Simulation summary

| Compound | Space group | Method | Result |
|---|---|---|---|
| MgIrPd2B | #123 | r2SCAN | absorption of a small sphere in water (400 to 700 nm) 17 μm²/μm³; absorption of a small sphere in water (700 to 1350 nm) 3.3 μm²/μm³ |
| HfTaIr2 | #123 | r2SCAN | calculated band gap with spin-orbit coupling 0.00 eV |